Relaxed structures from a DFT study of interstitial H near the interface of GeO2 on Ge(110)

They can include metastable forms and reference structures, such as a clean host or a free molecule. Learned potentials proposed many of the starting structures, and made any amorphous part.

A periodic cell (Ge127H5O71, charge -1), relaxed in r2SCAN:
203
Lattice="11.3532 0 0 0 12.0419 0 -0.2367 0.3268 27.2834" pbc="T T T"
Ge 2.745 2.091 0.689
Ge 8.486 6.124 0.709
Ge 2.653 10.05 0.725
Ge 1.32 0.114 0.79
Ge 1.365 7.96 0.848
Ge 8.44 10.092 0.791
Ge 7.13 0.114 0.897
Ge 7.288 3.986 0.903
Ge 2.811 5.956 0.931
Ge 8.677 1.96 0.978
Ge 1.286 4.053 0.956
Ge 7.063 8.099 1.04
Ge 4.255 2.101 2.692
Ge 5.589 0.039 2.795
Ge 9.909 6.099 2.793
Ge 4.152 10.07 2.775
Ge 9.897 10.073 2.802
Ge 5.747 4.064 2.859
Ge 4.267 6.055 2.914
Ge 0.01 8.078 2.902
Ge 0.021 12.057 2.88
Ge 10.006 2.04 2.989
Ge 11.317 4.085 2.982
Ge 5.634 8.094 3.004
Ge 2.839 2.075 4.755
Ge 8.491 6.089 4.833
Ge 8.497 10.098 4.833
Ge 7.033 12.078 4.81
Ge 8.476 2.035 4.89
Ge 1.426 4.082 4.924
Ge 7.095 4.064 4.892
Ge 2.849 6.077 4.913
Ge 1.407 8.074 4.905
Ge 2.832 10.073 4.851
Ge 1.438 12.08 4.869
Ge 7.073 8.096 4.969
Ge 4.23 2.069 6.802
Ge 9.911 10.098 6.845
Ge 5.648 12.1 6.834
Ge 9.915 2.056 6.877
Ge -0.025 4.076 6.898
Ge 5.663 4.073 6.881
Ge 4.255 6.085 6.915
Ge 9.908 6.083 6.863
Ge -0.027 8.087 6.888
Ge 4.241 10.083 6.864
Ge -0.01 12.102 6.863
Ge 5.669 8.09 6.976
Ge 2.796 2.076 8.816
Ge 7.084 12.109 8.824
Ge 8.507 2.072 8.876
Ge 1.385 4.094 8.906
Ge 7.088 4.076 8.879
Ge 2.814 6.092 8.897
Ge 8.508 6.087 8.905
Ge 1.38 8.082 8.893
Ge 2.801 10.092 8.854
Ge 8.499 10.096 8.864
Ge 1.384 12.103 8.879
Ge 7.085 8.084 8.981
Ge 4.223 2.076 10.808
Ge 4.25 10.087 10.828
Ge 5.641 12.108 10.795
Ge 9.927 2.106 10.876
Ge -0.024 4.114 10.923
Ge 5.637 4.082 10.852
Ge 4.224 6.082 10.906
Ge -0.011 8.097 10.917
Ge 9.911 10.085 10.867
Ge -0.037 12.107 10.893
Ge 9.874 6.104 10.968
Ge 5.654 8.087 11.003
Ge 7.161 12.122 12.702
Ge 2.793 2.057 12.803
Ge 8.471 2.122 12.835
Ge 1.372 4.067 12.943
Ge 6.952 4.087 12.908
Ge 2.814 6.085 12.917
Ge 1.469 8.128 12.891
Ge 2.928 10.13 12.864
Ge 8.496 10.07 12.864
Ge 1.425 12.068 12.861
Ge 8.381 6.101 12.984
Ge 6.988 8.137 13.11
Ge 5.871 0.249 14.714
Ge 4.199 2.023 14.796
Ge 9.859 1.95 14.837
Ge -0.034 8.066 14.818
Ge 9.898 10.036 14.85
Ge -0.057 12.012 14.813
Ge 11.198 4.01 14.901
Ge 5.456 4.127 14.906
Ge 9.898 6.083 14.926
Ge 4.373 10.362 14.877
Ge 4.147 6.225 14.991
Ge 5.522 8.239 15.232
O 7.031 0.349 16.104
O 3.073 1.634 16.128
O 6.766 3.93 16.104
H 9.005 10.014 16.092
O 3.103 10.7 16.061
O 2.988 6.198 16.341
O 0.849 4.081 16.372
O 0.801 8.134 16.388
O 0.761 11.955 16.393
O 9.064 6.397 16.483
Ge 8.455 1.242 16.701
Ge 2.457 12.161 16.76
O 6.133 8.127 16.914
H 6.322 11.408 17.235
Ge 2.017 7.294 17.295
O 5.593 10.858 17.592
O 11.132 1.946 17.761
Ge 6.896 3.704 17.834
O 9.228 12.072 17.756
Ge 0.237 3.608 17.943
O 7.98 2.359 17.977
O 2.936 8.568 18.041
Ge 9.117 5.853 18.146
Ge 6.083 9.32 18.232
O 10.206 4.537 18.425
O 2.745 0.239 18.465
O 7.535 5.173 18.516
O 1.255 6.332 18.533
O 5.392 3.218 18.577
Ge 10.43 0.733 18.823
O 7.705 9.323 18.889
O 1.504 3.639 19.118
O 9.469 7.156 19.265
O 3.782 5.298 19.443
O 0.156 11.527 19.38
O 5.056 9.062 19.62
Ge 2.042 5.217 19.65
Ge 3.335 8.874 19.721
Ge 1.832 11.727 19.85
Ge 4.745 3.963 20.023
Ge 8.255 8.148 20.06
O 9.905 1.667 20.185
O 6.912 7.099 20.415
O 2.459 10.211 20.41
O 2.99 7.563 20.784
O 3.635 3.074 21.009
O 6.122 4.383 20.997
O 1.928 0.84 21.144
O 7.507 0.695 21.261
O 1.429 5.433 21.254
O 8.748 8.973 21.525
O 4.658 0.507 21.64
Ge 8.949 1.617 21.621
Ge 6.639 5.909 21.637
Ge 3.317 1.6 21.877
O 8.557 3.251 22.002
Ge 1.861 6.967 21.996
O 0.408 7.94 22.061
O 6.265 10.397 22.217
Ge 6.224 12.15 22.292
O 5.288 6.552 22.553
O 8.022 5.744 22.699
Ge 7.692 9.557 22.822
O -0.19 10.557 22.864
O 9.914 1.072 22.962
Ge 8.609 4.248 23.426
O 2.843 1.885 23.529
O 2.64 6.689 23.494
Ge 0.097 8.941 23.461
O 8.476 10.805 23.737
Ge 10.042 11.569 23.73
O 6.414 0.822 23.883
O 7.175 8.277 23.864
Ge 5.697 7.361 24.032
O 10.193 4.429 24.063
O 4.627 3.775 24.34
O 10.021 8.405 24.385
O 4.445 8.462 24.596
O 1.401 8.893 24.593
O 7.476 3.73 24.662
Ge 3.053 3.107 24.781
O 1.87 4.374 24.789
H 4.04 0.311 24.992
O 0.294 6.266 25.149
Ge 2.145 7.286 25.133
Ge 0.145 4.261 25.242
Ge 5.973 4.426 25.22
O 6.077 6.167 25.235
O 0.293 2.421 25.268
Ge 5.513 12.261 25.276
O 10.545 11.798 25.374
O 6.052 10.589 25.55
Ge 10.392 7.346 25.741
Ge 4.821 9.44 26.005
Ge 10.907 1.224 26.293
O 3.264 2.325 26.347
O 8.966 6.54 26.35
O 3.47 10.396 26.56
O 6.033 1.038 26.725
O 9.357 1.92 26.784
H 9.075 10.345 26.825
O 5.792 4.067 26.927
O 3.729 5.814 26.935
O -0.23 4.449 26.991
O 11.008 8.268 27.11
O 5.413 8.357 27.217
H 4.463 5.257 27.257

A periodic cell (Ge127H5O71, charge -1), relaxed in r2SCAN:
203
Lattice="11.3532 0 0 0 12.0419 0 -0.2367 0.3268 27.2834" pbc="T T T"
Ge 2.763 2.096 0.688
Ge 8.469 6.146 0.73
Ge 2.642 6.187 0.784
Ge 2.734 10.149 0.833
Ge 6.784 11.996 0.754
Ge 1.308 0.134 0.883
Ge 8.452 1.746 0.944
Ge 7.286 3.966 0.88
Ge 1.327 4.086 0.857
Ge 7.148 8.209 1.04
Ge 8.458 10.243 1
Ge 1.261 8.19 1.066
Ge 4.287 2.089 2.719
Ge 4.261 6.108 2.737
Ge 5.73 4.1 2.813
Ge 9.895 6.128 2.81
Ge 5.698 0.079 2.906
Ge 9.906 2.068 2.897
Ge 11.303 4.1 2.901
Ge 9.891 10.129 2.949
Ge 4.218 10.155 2.863
Ge -0.016 0.077 2.958
Ge 5.646 8.133 2.956
Ge 11.291 8.137 3.081
Ge 2.841 2.109 4.763
Ge 2.855 6.086 4.811
Ge 8.479 6.113 4.85
Ge 1.439 0.085 4.906
Ge 7.032 0.105 4.941
Ge 8.477 2.097 4.89
Ge 1.407 4.103 4.873
Ge 7.057 4.107 4.881
Ge 2.823 10.106 4.882
Ge 8.462 10.152 4.924
Ge 1.435 8.087 4.976
Ge 7.06 8.123 4.957
Ge 4.222 2.107 6.824
Ge -0.026 0.095 6.885
Ge 5.639 0.103 6.925
Ge 9.912 2.106 6.876
Ge -0.019 4.114 6.882
Ge 5.658 4.103 6.889
Ge 4.247 6.106 6.859
Ge 9.899 6.108 6.876
Ge -0.028 8.106 6.934
Ge 4.24 10.122 6.888
Ge 9.908 10.119 6.896
Ge 5.656 8.114 6.963
Ge 2.785 2.105 8.83
Ge 8.507 2.104 8.883
Ge 1.382 4.125 8.898
Ge 7.082 4.102 8.887
Ge 2.815 6.116 8.868
Ge 8.503 6.111 8.915
Ge 1.38 8.102 8.928
Ge 2.793 10.117 8.87
Ge 8.492 10.119 8.902
Ge 1.376 12.13 8.893
Ge 7.085 12.14 8.887
Ge 7.076 8.105 8.974
Ge 4.22 2.096 10.818
Ge 4.251 10.109 10.836
Ge 5.641 12.131 10.843
Ge 9.926 2.134 10.881
Ge -0.025 4.14 10.919
Ge 5.633 4.101 10.859
Ge 4.222 6.101 10.89
Ge -0.014 8.115 10.946
Ge 9.907 10.102 10.896
Ge -0.046 12.129 10.903
Ge 9.869 6.124 10.975
Ge 5.649 8.104 10.997
Ge 7.167 12.141 12.737
Ge 2.791 2.076 12.809
Ge 8.474 2.143 12.844
Ge 1.375 4.086 12.935
Ge 6.945 4.101 12.917
Ge 2.814 6.102 12.912
Ge 1.47 8.145 12.914
Ge 2.922 10.149 12.861
Ge 8.489 10.08 12.886
Ge 1.422 12.087 12.864
Ge 8.38 6.11 12.987
Ge 6.987 8.144 13.101
Ge 5.873 0.266 14.736
Ge 4.19 2.03 14.804
Ge 9.871 1.964 14.841
Ge -0.031 8.079 14.84
Ge -0.061 12.013 14.809
Ge 11.214 4.023 14.898
Ge 5.446 4.138 14.914
Ge 9.908 6.09 14.915
Ge 9.889 10.042 14.867
Ge 4.379 10.37 14.857
Ge 4.141 6.238 14.992
Ge 5.523 8.248 15.207
O 7.021 0.382 16.138
O 3.058 1.619 16.129
O 6.76 3.948 16.113
H 9.014 10.032 16.122
O 3.13 10.671 16.077
O 0.871 4.104 16.373
O 2.992 6.219 16.358
O 0.779 8.13 16.43
O 0.763 11.911 16.386
O 9.072 6.377 16.479
Ge 8.462 1.262 16.705
Ge 2.457 12.133 16.742
O 6.136 8.145 16.892
Ge 2.014 7.301 17.314
H 6.34 11.437 17.251
O 5.625 10.89 17.645
O -0.154 1.929 17.747
Ge 6.917 3.724 17.836
O 9.231 12.099 17.772
Ge 0.265 3.599 17.932
O 8.012 2.391 17.98
Ge 9.147 5.834 18.135
O 2.925 8.562 18.091
Ge 6.109 9.327 18.214
O 10.23 4.515 18.428
O 2.746 12.232 18.449
O 7.559 5.185 18.532
O 5.43 3.246 18.617
O 1.27 6.351 18.581
Ge 10.45 0.752 18.819
O 7.736 9.287 18.86
O 1.521 3.639 19.127
O 9.514 7.13 19.255
O 3.806 5.342 19.448
O 0.133 11.504 19.378
Ge 2.069 5.208 19.648
O 5.09 9.057 19.606
Ge 3.376 8.881 19.75
Ge 1.816 11.691 19.819
Ge 4.785 4.021 20.042
Ge 8.294 8.12 20.029
O 9.995 1.74 20.177
O 2.45 10.192 20.427
O 6.954 7.103 20.471
O 3.144 7.619 20.917
O 7.605 0.657 21.003
O 3.649 3.114 20.987
O 1.905 0.852 21.073
O 6.112 4.437 21.076
O 4.642 0.474 21.304
O 1.519 5.448 21.282
O 8.838 8.953 21.471
Ge 8.984 1.589 21.575
Ge 3.339 1.579 21.736
Ge 6.658 5.953 21.73
Ge 6.232 12.107 21.914
Ge 1.994 6.95 22.034
O 6.313 10.357 21.979
O 8.521 3.178 22.079
O 0.574 7.941 22.232
O 5.337 6.643 22.64
O 8.068 5.725 22.745
Ge 7.724 9.57 22.694
O 9.98 1.017 22.889
O -0.005 10.578 22.99
O 6.361 0.87 23.446
O 2.893 1.838 23.408
Ge 8.608 4.222 23.47
O 2.734 6.566 23.57
Ge 0.257 8.977 23.599
O 8.502 10.838 23.567
Ge 10.078 11.544 23.719
O 7.23 8.354 23.82
O 10.221 4.466 24.102
Ge 5.723 7.51 24.099
O 4.565 3.828 24.382
O 10.166 8.45 24.467
O 4.474 8.657 24.583
Ge 3.017 3.037 24.693
O 1.714 4.207 24.678
O 1.611 8.857 24.737
H 3.975 12.323 24.684
O 7.556 3.773 24.776
Ge 5.459 0.42 24.889
Ge 2.089 7.176 25.066
O 0.156 2.079 25.176
Ge 0.062 3.831 25.211
Ge 5.955 3.481 25.398
O 6.042 6.341 25.353
O 6.039 10.871 25.407
O 10.426 11.628 25.414
O 0.507 6.469 25.492
O 5.983 1.78 25.856
Ge 10.49 7.516 25.925
H 5.323 6.351 26.001
Ge 4.874 9.683 25.976
O 3.147 2.265 26.272
Ge 10.805 1.004 26.395
O 9.132 6.579 26.447
O 3.153 6.808 26.406
O 3.45 10.483 26.588
O 9.306 1.821 26.815
O -0.207 4.261 26.895
O 5.716 4.257 26.944
H 9.115 10.489 27.048
O 5.573 8.582 27.113
O 10.999 8.605 27.193

A periodic cell (Ge127H5O71, charge +1), relaxed in r2SCAN:
203
Lattice="11.3532 0 0 0 12.0419 0 -0.2367 0.3268 27.2834" pbc="T T T"
Ge 2.732 2.103 0.738
Ge 8.464 6.236 0.682
Ge 8.37 10.248 0.733
Ge 7.108 0.319 0.846
Ge 2.639 6.191 0.756
Ge 2.636 10.113 0.791
Ge 1.306 0.14 0.902
Ge 8.734 2.099 0.935
Ge 1.331 4.103 0.872
Ge 7.277 4.106 0.923
Ge 1.187 8.154 0.992
Ge 7.043 8.226 1.015
Ge 5.545 0.143 2.743
Ge 4.224 2.191 2.72
Ge 4.239 6.158 2.718
Ge 5.714 4.154 2.845
Ge 9.853 6.167 2.788
Ge 4.161 10.138 2.779
Ge 9.788 10.205 2.807
Ge 11.323 0.083 2.942
Ge -0.017 4.193 2.916
Ge 10.009 2.139 2.981
Ge 5.638 8.167 2.986
Ge 11.217 8.194 2.997
Ge 7.019 0.136 4.774
Ge 2.801 2.156 4.769
Ge 2.83 6.158 4.786
Ge 8.465 6.153 4.845
Ge 2.817 10.153 4.846
Ge 8.434 10.179 4.842
Ge 1.416 0.112 4.896
Ge 8.449 2.144 4.865
Ge 1.402 4.171 4.89
Ge 7.041 4.158 4.896
Ge 1.381 8.159 4.907
Ge 7.045 8.154 4.972
Ge 5.616 0.136 6.802
Ge 4.197 2.141 6.807
Ge 4.217 6.156 6.84
Ge 9.886 10.162 6.836
Ge -0.041 0.126 6.872
Ge 9.894 2.132 6.858
Ge -0.042 4.148 6.878
Ge 5.624 4.144 6.884
Ge 9.889 6.147 6.866
Ge -0.045 8.151 6.895
Ge 4.224 10.149 6.857
Ge 5.64 8.148 6.968
Ge 7.069 0.122 8.792
Ge 2.77 2.13 8.819
Ge 2.793 6.146 8.849
Ge 2.782 10.148 8.849
Ge 1.363 0.114 8.879
Ge 8.484 2.132 8.858
Ge 1.367 4.149 8.888
Ge 7.064 4.135 8.876
Ge 8.489 6.14 8.907
Ge 1.364 8.137 8.897
Ge 8.474 10.146 8.852
Ge 7.064 8.132 8.969
Ge 4.213 2.117 10.8
Ge 4.239 10.127 10.819
Ge 5.627 12.149 10.771
Ge 9.911 2.151 10.859
Ge 5.625 4.124 10.855
Ge -0.038 4.157 10.909
Ge 4.208 6.122 10.868
Ge -0.028 8.138 10.92
Ge 9.892 10.123 10.854
Ge -0.063 12.147 10.881
Ge 9.86 6.143 10.97
Ge 5.637 8.123 10.989
Ge 7.154 12.147 12.676
Ge 2.783 2.085 12.79
Ge 8.461 2.146 12.822
Ge 8.481 10.09 12.85
Ge 2.902 10.161 12.849
Ge 1.41 12.102 12.838
Ge 1.369 4.097 12.924
Ge 6.946 4.112 12.913
Ge 2.807 6.118 12.89
Ge 1.452 8.154 12.896
Ge 8.379 6.123 12.994
Ge 6.981 8.155 13.09
Ge 5.862 0.26 14.688
Ge 4.186 2.03 14.786
Ge 9.86 1.953 14.819
Ge -0.036 8.078 14.843
Ge 9.884 10.044 14.837
Ge 4.369 10.369 14.844
Ge -0.064 12.011 14.785
Ge 11.201 4.012 14.887
Ge 5.443 4.133 14.909
Ge 9.905 6.085 14.942
Ge 4.15 6.236 14.967
Ge 5.526 8.257 15.205
O 7.034 0.334 16.07
O 3.057 1.623 16.111
O 6.724 3.938 16.135
H 8.986 10.041 16.075
O 3.191 10.679 16.126
O 2.972 6.172 16.304
O 0.78 11.885 16.347
O 0.859 4.047 16.359
O 0.814 8.139 16.412
O 9.084 6.346 16.516
Ge 8.456 1.224 16.677
Ge 2.463 12.14 16.736
O 6.194 8.182 16.865
H 6.389 11.412 17.234
Ge 2.032 7.266 17.283
O 11.177 1.87 17.748
O 5.718 10.912 17.746
O 9.214 12.05 17.746
Ge 0.259 3.537 17.918
Ge 6.899 3.675 17.851
O 7.999 2.342 17.956
O 3.004 8.482 18.055
Ge 9.148 5.771 18.165
Ge 6.166 9.314 18.232
O 2.715 0.22 18.448
O 10.236 4.454 18.44
O 1.297 6.306 18.548
O 7.555 5.127 18.559
O 5.442 3.155 18.664
Ge 10.425 0.691 18.81
O 7.771 9.185 18.921
O 1.535 3.573 19.094
O 9.522 7.031 19.325
O 0.12 11.459 19.384
O 3.824 5.247 19.483
Ge 2.079 5.143 19.605
O 5.134 9.015 19.612
Ge 3.418 8.831 19.715
Ge 1.81 11.643 19.801
Ge 4.781 3.916 20.086
Ge 8.307 8.023 20.099
O 9.942 1.662 20.179
O 2.461 10.135 20.364
O 6.996 6.998 20.609
O 3.198 7.577 20.9
O 1.914 0.75 21.108
O 3.657 3.011 21.056
O 6.106 4.325 21.136
O 7.579 0.592 21.159
O 1.511 5.403 21.232
O 8.852 8.878 21.539
O 4.656 0.386 21.553
Ge 8.996 1.524 21.612
Ge 3.315 1.488 21.812
Ge 6.648 5.821 21.822
Ge 2.014 6.899 21.965
O 8.533 3.105 22.148
Ge 6.255 12.031 22.112
O 0.606 7.912 22.159
O 6.327 10.283 22.166
O 5.325 6.539 22.716
Ge 7.768 9.47 22.789
O 9.996 0.958 22.928
O 7.946 5.569 22.985
O 0.035 10.535 23.014
O 2.796 1.73 23.477
O 2.711 6.47 23.516
Ge 0.269 8.906 23.542
Ge 8.602 4.067 23.59
O 6.445 0.716 23.709
O 8.556 10.725 23.688
Ge 10.113 11.486 23.748
O 7.258 8.265 23.93
O 10.226 4.39 24.162
Ge 5.751 7.41 24.152
O 10.162 8.347 24.372
O 4.737 3.349 24.466
O 4.481 8.578 24.575
O 1.575 8.736 24.732
Ge 3.041 2.874 24.776
O 1.857 4.178 24.821
H 4.007 12.277 24.834
O 7.638 3.433 24.927
Ge 2.056 7.051 25.007
Ge 5.49 12.245 25.074
O 0.296 2.1 25.191
Ge 0.14 3.86 25.243
O 0.467 6.337 25.433
O 10.485 11.64 25.439
O 6.013 6.287 25.468
Ge 6.059 3.164 25.583
Ge 10.459 7.421 25.831
O 6.003 10.713 25.75
H 5.208 6.244 26.006
Ge 4.736 9.506 26.039
O 6.106 1.407 26.282
Ge 10.897 1.03 26.372
O 3.216 2.16 26.381
O 9.078 6.526 26.378
O 3.123 6.749 26.364
O 3.343 10.423 26.542
O 9.39 1.87 26.774
H 9.027 10.493 26.788
O -0.211 4.238 26.929
O 5.724 4.065 27.022
O 10.929 8.514 27.114
O 5.335 8.439 27.261

A periodic cell (Ge127H5O71, charge +1), relaxed in HSE06:
203
Lattice="11.3532 0 0 0 12.0419 0 -0.2367 0.3268 27.2834" pbc="T T T"
Ge 2.782 2.102 0.687
Ge 1.334 0.132 0.836
Ge 8.551 6.076 0.801
Ge 2.601 6.157 0.766
Ge 2.639 10.062 0.85
Ge 8.406 10.12 0.792
Ge 7.08 0.119 0.926
Ge 7.259 3.975 0.91
Ge 1.317 4.058 0.874
Ge 8.659 1.942 0.957
Ge 1.176 8.124 1.058
Ge 7.149 8.066 1.108
Ge 4.24 2.117 2.711
Ge 4.209 6.078 2.719
Ge 5.582 0.074 2.839
Ge 5.709 4.092 2.834
Ge 4.149 10.119 2.831
Ge 9.816 10.14 2.84
Ge -0.003 0.042 2.904
Ge 0.009 4.106 2.942
Ge 9.916 6.092 2.875
Ge 9.997 2.082 2.96
Ge 5.577 8.109 2.957
Ge 11.229 8.146 3.066
Ge 7.013 0.089 4.844
Ge 2.82 2.092 4.765
Ge 2.832 6.099 4.805
Ge 1.412 0.065 4.887
Ge 8.461 2.085 4.87
Ge 1.422 4.101 4.911
Ge 7.04 4.093 4.886
Ge 8.45 6.095 4.861
Ge 7.04 8.112 4.934
Ge 2.807 10.102 4.884
Ge 8.438 10.14 4.86
Ge 1.397 8.099 4.954
Ge 4.202 2.092 6.814
Ge 4.228 6.108 6.845
Ge 9.887 10.115 6.849
Ge -0.045 0.084 6.866
Ge 5.624 0.094 6.854
Ge 9.894 2.092 6.862
Ge -0.041 4.104 6.884
Ge 5.628 4.094 6.88
Ge 9.885 6.103 6.874
Ge -0.05 8.104 6.919
Ge 5.644 8.108 6.949
Ge 4.23 10.111 6.876
Ge 2.767 2.095 8.818
Ge 7.073 12.131 8.826
Ge 8.486 2.099 8.862
Ge 1.369 4.118 8.891
Ge 7.064 4.098 8.869
Ge 2.797 6.113 8.852
Ge 8.487 6.103 8.906
Ge 1.366 8.1 8.908
Ge 2.779 10.112 8.855
Ge 8.475 10.112 8.862
Ge 1.36 12.122 8.873
Ge 7.065 8.098 8.957
Ge 4.21 2.09 10.8
Ge 5.618 4.098 10.839
Ge 4.239 10.103 10.817
Ge 5.626 12.124 10.788
Ge 9.912 2.128 10.856
Ge -0.04 4.134 10.906
Ge 4.208 6.098 10.872
Ge -0.03 8.112 10.922
Ge 9.895 10.097 10.858
Ge -0.065 12.124 10.876
Ge 9.858 6.12 10.962
Ge 5.637 8.101 10.979
Ge 7.157 12.129 12.683
Ge 2.784 2.068 12.791
Ge 8.455 2.134 12.811
Ge 2.903 10.147 12.841
Ge 1.411 12.084 12.829
Ge 1.366 4.076 12.917
Ge 6.939 4.099 12.89
Ge 2.794 6.1 12.888
Ge 1.453 8.143 12.888
Ge 8.489 10.079 12.856
Ge 8.368 6.11 12.969
Ge 6.98 8.149 13.081
Ge 5.866 0.26 14.69
Ge 9.854 1.941 14.804
Ge 4.196 2.032 14.784
Ge -0.038 8.068 14.824
Ge 9.895 10.04 14.844
Ge 4.353 10.381 14.84
Ge -0.054 12.014 14.783
Ge 11.192 4.001 14.87
Ge 5.437 4.145 14.878
Ge 9.901 6.077 14.897
Ge 4.135 6.241 14.96
Ge 5.505 8.261 15.178
O 7.026 0.351 16.075
O 3.107 1.626 16.131
O 6.735 3.992 16.083
H 9.004 10.036 16.087
O 3.131 10.701 16.073
O 0.826 4.064 16.35
O 3.009 6.228 16.335
O 0.781 11.98 16.347
O 0.796 8.109 16.393
O 9.079 6.335 16.462
Ge 8.457 1.223 16.67
Ge 2.466 12.162 16.742
O 6.118 8.189 16.856
H 6.318 11.452 17.208
Ge 2.024 7.295 17.292
O 5.611 10.919 17.624
O 11.112 1.934 17.772
Ge 6.904 3.71 17.789
O 9.211 12.076 17.761
O 7.996 2.379 17.905
Ge 0.242 3.583 17.918
Ge 9.146 5.818 18.12
O 2.911 8.55 18.093
Ge 6.085 9.357 18.183
O 2.709 0.231 18.453
O 5.414 3.211 18.546
O 10.269 4.554 18.46
O 7.571 5.146 18.51
O 1.308 6.327 18.551
Ge 10.4 0.737 18.829
O 7.709 9.303 18.829
O 1.533 3.605 19.073
O 9.48 7.136 19.223
O 0.127 11.551 19.426
O 3.822 5.284 19.473
Ge 2.084 5.163 19.598
O 5.078 9.077 19.581
Ge 3.368 8.89 19.737
Ge 1.816 11.72 19.836
Ge 4.792 3.935 19.998
Ge 8.273 8.138 19.979
O 9.854 1.679 20.182
O 6.941 7.115 20.442
O 2.449 10.207 20.396
O 3.151 7.649 20.934
O 3.7 3.05 21.002
O 6.19 4.338 20.954
O 1.952 0.828 21.138
O 1.52 5.42 21.221
O 7.533 0.671 21.338
O 8.787 8.976 21.431
Ge 6.718 5.853 21.583
O 4.675 0.479 21.659
Ge 8.994 1.559 21.661
Ge 3.343 1.58 21.843
Ge 1.981 6.91 21.973
O 8.599 3.151 22.177
O 0.553 7.878 22.202
O 6.281 10.372 22.215
Ge 6.226 12.119 22.312
O 5.356 6.406 22.558
O 8.099 5.714 22.65
Ge 7.736 9.535 22.713
O 10.034 0.939 22.906
O 0.023 10.515 23.033
O 2.928 1.893 23.511
Ge 8.627 4.268 23.483
O 2.676 6.483 23.524
Ge 0.245 8.894 23.571
O 8.558 10.715 23.663
Ge 10.108 11.481 23.742
O 7.212 8.25 23.758
O 6.383 0.729 23.933
Ge 5.722 7.388 23.911
O 10.201 4.502 24.186
O 4.56 3.942 24.389
O 10.152 8.357 24.433
O 4.447 8.463 24.477
O 7.44 3.893 24.719
O 1.567 8.73 24.729
Ge 3.071 3.093 24.764
O 1.752 4.245 24.823
Ge 2.026 7.045 25.026
H 3.995 12.232 25.036
O 0.193 2.124 25.163
Ge 0.074 3.872 25.254
Ge 5.92 4.529 25.279
O 5.97 6.304 25.286
Ge 5.476 12.2 25.319
O 10.453 11.635 25.433
O 0.448 6.38 25.513
O 6.001 10.526 25.648
Ge 10.449 7.456 25.9
Ge 4.752 9.369 25.931
O 3.256 2.315 26.323
Ge 10.852 1.031 26.351
O 3.084 6.789 26.393
O 9.069 6.567 26.459
H 5.699 7.279 26.471
O 3.431 10.165 26.667
O 5.965 1.002 26.751
O 9.343 1.833 26.781
H 9.028 10.374 26.821
O 5.729 4.195 26.962
O 11.116 4.219 26.95
O 5.584 8.143 26.993
O 10.937 8.543 27.171
